{"compound": "aqueous InCl2(H2O)-PH2 + OH⁻ reaction (In–P cleavage, InP cluster model)", "system": "hydrolysis in 1 M etchant with 3 extra explicit solvent waters", "method": "PBE0-D3(BJ)/SMD//B3LYP-D4", "remark": "this method missed its lab check; the change with temperature is unreliable; the metal has fewer neighbors than in many solids, so may react far more easily than its film; the metal may hold too few waters; ωB97M-V's barriers on metals are below measured ones", "log10(k_Eyring/s⁻¹) per bond at 80 °C with 1 mol/L etchant": -1.4}
{"compound": "reduced-density amorphous InGaZnO4 (ρ = 5.24 g cm⁻³)", "system": "O atom (neighbours Ga at 1.80 Å (which has 3 O), Zn at 1.97 Å (4 O), Zn at 2.00 Å (4 O); 2.63 Å from the defect) at an O vacancy (charge +1; the missing O was bonded to 2 Ga and 1 Zn; nearest metals Ga at 1.8 Å, Ga at 1.8 Å, Zn at 2.2 Å, Ga at 3.2 Å and In at 3.4 Å)", "method": "HSE06 on r2SCAN geometries", "remark": "not checked against measurements; a learned potential made the glass; this form is never the stable one in HSE06", "contact hyperfine parameter for O-17 [MHz]": -47.1, "¹⁷O HFC tensor principal value of least magnitude [MHz]": -35.8, "intermediate-magnitude principal component of the oxygen-17 hyperfine interaction [MHz]": -36.3, "principal value of A(¹⁷O) with the largest magnitude [MHz]": -69.2}
{"compound": "bare Ru(0001)", "system": "reaction Ru(EtCp)2 → C14H17Ru* + H* (by C-H scission; Ru(EtCp)2 = bis(ethylcyclopentadienyl)ruthenium) at a full inhibitor layer of butylamine (bound by BuNH2 → C4H10N* + ½ H2; 2.5 per nm²), 1.57 nm² cell", "method": "r2SCAN+rVV10", "remark": "not checked against measurements", "reaction energy to the adsorbed products, relative to the separated reactants [eV]": -0.70}
{"compound": "amorphous WO3 slab with a surface OH density of 4.1 per nm², modeling the native oxide on tungsten", "system": "reaction O-H* + Ru(EtCp)2 → O-Ru(EtCp)* + EtCpH (Ru(EtCp)2 = bis(ethylcyclopentadienyl)ruthenium) at a full inhibitor layer of butylphosphonic acid (bound by BuPO3H2 + OH* → PC4H10O3* + H2O; 1.4 per nm²), less one molecule per cell,, at a gas pressure of 10 Pa, in a 1.46 nm² simulation cell", "method": "transition-state theory on rev-vdW-DF2//r2SCAN+rVV10", "remark": "not checked against measurements; from a constrained structure, not a true saddle; one patch of a glass that a learned potential made; the separated products may be too high; with estimated vibrations", "common logarithm of the net per-site reaction rate in s⁻¹ at 150 °C, competition from other reactions ignored": -2.6, "common logarithm of the net per-site reaction rate in s⁻¹ at 250 °C, competition from other reactions ignored": -1.6, "common logarithm of the net per-site reaction rate in s⁻¹ at 350 °C, competition from other reactions ignored": -1.4}